{"formula": "free-standing HfO2 slab (parent phase: tetragonal P42/nmc, orientation: (001), cation layers: 6)", "case": "Miller indices referred to a 3.6 × 3.6 × 5.2 Å cell, 2 HF adsorbed per 25 Å² surface cell on each side", "xc": "HSE06 on r2SCAN+rVV10 geometries", "remark": "not checked against measurements; the bare film is only metastable; it may have no barrier to the lower form; sensitive to the arrangement of H; only metastable", "IE shift vs. bare film (from bulk Ev, avg. of both faces) [eV]": -0.36}
{"formula": "unsupported ZnO(110) film (NaCl structure, Fm-3m, 10 cation layers)", "case": "2×2 slab, coverage of 3 HF per 51 Å² on each face", "xc": "one-shot HSE06 on r2SCAN+rVV10 orbitals and geometries", "remark": "not checked against measurements; sensitive to the arrangement of H", "IE shift vs. bare film (from bulk Ev, avg. of both faces) [eV]": 0.40}
{"formula": "free-standing Hf0.5Zr0.5O2 slab (parent phase: polar orthorhombic Pca21, orientation: (101), cation layers: 8)", "case": "polar c axis, alternate Hf and Zr layers, under -3% biaxial strain, OH⁻/H⁺ capping, 1 of each per 35 Å² cell, OH⁻ on the positive face and H⁺ on the negative face", "xc": "HSE06 on r2SCAN+rVV10 geometries", "remark": "not checked against measurements; the bare film is only metastable; sensitive to the arrangement of H", "IE shift vs. bare film (from bulk Ev, avg. of both faces) [eV]": -0.44}
{"formula": "isolated slab with 8 metal-atom layers built from bulk non-polar Pbcn ZrO2 in the (011) orientation", "case": "Miller indices referred to a 5.0 × 5.6 × 5.2 Å cell, 2 H2O adsorbed per 38 Å² surface cell on each side", "xc": "r2SCAN+rVV10", "remark": "not checked against measurements; the Pbcn crystal isn't quite a minimum; the bare film is only metastable; it may have no barrier to the lower form; sensitive to the arrangement of H; only metastable", "IE shift vs. bare film (from bulk Ev, avg. of both faces) [eV]": 0.84}
{"formula": "a free-standing (001) film of 10 cation layers cut from rutile (P42/mnm) GeO2", "case": "2×2 cell, with 4 HF taken up on each face per 78 Å² cell", "xc": "one-shot HSE06 on r2SCAN+rVV10 orbitals and geometries", "remark": "not checked against measurements; sensitive to the arrangement of H", "IE shift vs. bare film (from bulk Ev, avg. of both faces) [eV]": 0.58}
{"formula": "a free-standing (001) film of 6 cation layers cut from θ (C2/m) Al2O3", "case": "indexed on a 11.8 × 2.9 × 5.6 Å cell, 2×1 cell, with 2 NH3 taken up on each face per 34 Å² cell", "xc": "one-shot HSE06 on r2SCAN+rVV10 orbitals and geometries", "remark": "not checked against measurements; sensitive to the arrangement of H", "IE shift vs. bare film (from bulk Ev, avg. of both faces) [eV]": -4.00}